Calculated properties

| Formula | Case | Functional | Remark | ω_harm [cm^-1] |
|---|---|---|---|---|
| α-cristobalite SiO2(101) surface with 4.9 single silanol groups per nm² | band of the Hf-O stretch of OH bonded to Hf (mixed with the motion of the slab's own bonds; one mode per cell) at the reacting site after the step O-HfBr3* + H2O → O-HfBr2(OH)* + HBr (earlier: HfBr4 binds at O-H and loses Br as HBr), 1.6 nm² cell | rev-vdW-DF2 | such values missed their lab check in r2SCAN+rVV10; the product may have lower forms; less sure, as it couples to atoms that were held | 720 |